v2-sregTM predicts that V4MnCrAl2 in #115 (SL with (m, n) = (1, 1)) has a density of states within about 0.4 eV of the Fermi level of 1.129 states/eV per atom.

HSE06 gives ZrAuGa in #194 a density of states within about 0.4 eV of the Fermi level of 0.529 states/eV per atom.

MGGAC predicts that Ti4V in #87 has a density of states within about 0.4 eV of the Fermi level of 1.823 states/eV per atom.

LDA (VWN) predicts that Ba2Sr3Pt in #71 has a density of states within about 0.4 eV of the Fermi level of 1.023 states/eV per atom.

LDA gives Ti4Sn2CP in #164 (SL with (m, n) = (1, 1)) a density of states within about 0.4 eV of the Fermi level of 0.611 states/eV per atom.

PBEsol predicts that Sc2Ag2Cu2InGa in #115 (SL with (m, n) = (2, 2)) has a density of states within about 0.4 eV of the Fermi level of 0.371 states/eV per atom.

PBEsol gives Sc3Ru2Co in #65 a density of states within about 0.4 eV of the Fermi level of 0.853 states/eV per atom.

r2SCAN predicts that W2RhCo in #123 has a density of states within about 0.4 eV of the Fermi level of 0.631 states/eV per atom.